crystal, symmetry, system, theory, remark, me* [m0]
CaB4O7, Cmcm, -, mBJ, -, 1.72
NaLi2Rh3S6, R-3, +1.6% uniaxial strain along [0001], mTASK, -, 0.66
wurtzite MgTe, P63mc, +3.6% shear strain between [1-100] and [11-20], TASK, doubtful, 0.39
Pb2Cs4Cl4IBr3, "Amm2, orthorhombic", -, HSE06, -, 0.33
PbGeSi4N8, "I-4, tetragonal", -, HSE06, -, 0.43
In4C2SSe, "I-4, tetragonal", -, SOGGA, -, 0.06
ScHfNO2, I212121, -, sX-LDA, -, 0.55
Rb3TaTe4, I-43m, +3.6% biaxial strain in the (001) plane, r²SCAN+rVV10, -, 0.83
BiCaBaBr, "R-3m, rhombohedral", -1.5% uniaxial strain parallel to [1-100], PBEsol, doubtful, 0.65
Li3NaK8As4, "Imm2, orthorhombic", in the K8NaLi3P4 lattice, PBEsol, -, 0.14
GeH3Cl (germyl chloride), "Cmc21, orthorhombic", under an applied pressure of 3 GPa, GLLB-SC, -, 0.55
ilmenite-type magnesium metagermanate, "R-3, rhombohedral", -0.5% uniaxial strain parallel to [1-100], mBJ, -, 0.43